DFT results

Crystal	Symmetry	Functional	Modulus of rigidity (G) [GPa]	Young's modulus E [GPa]
La2Pt2Pb	P4/mbm	r2SCAN+rVV10	35	94
Mg2Ru4IrSi3	#166	r²SCAN	105	271
AuVS2	#160	r²SCAN	39	100
ThScAl	I4/mmm	r²SCAN	22	59
2H-NaTaS2	-	r²SCAN	58.1	143
CuBe4Al	F-43m	r²SCAN	118	272
Tc2RuPd	#194	r²SCAN	113	299
BeCr2O4 (beryllium chromite)	#227	r2SCAN+U	126	315
Ni2Ge	P-62m	r²SCAN	59	159
SrPd2AuSb	#129	r²SCAN	26	71
CaNiSi	#62	r²SCAN	39	102
LaBi2O4Cl	#123	r²SCAN	31	81
LiSc3Al3Si2	#189	r²SCAN	67	161
Ba2Rh9Cd2In6	#166	r²SCAN	52	135
LaCuGa	#62	r²SCAN	30	78
Ti3Al5Ge2	#139	r²SCAN	70	174
MgIrPdGa	F-43m	r²SCAN	33	92
NiMnAl2O6	#146	r2SCAN+U	134.8	339
CeMg2Ni8B	#166	r²SCAN	72	188
ZrNbAl4	#216	r²SCAN	100	241
Gd2Th3C	R-3m	r²SCAN	22.6	58
CrTiF6	#2	r2SCAN+U	36.4	79.1
WRe2B	#62	r²SCAN	156.1	411
YbThB4C4	#83	r²SCAN	122	299